When an added Al atom in Al1 Ni1 (Pm-3m) (on a Ni site, having kicked out the Ni atom) is calculated with PBEsol + dilute-defect thermodynamics (remark: not checked against measurements; a host atom left its site as it relaxed; may not be converged with the cell's size; may depend on the cell's size), the effective energy of formation of the defect at low temperature, stoichiometric crystal is 5.67 eV.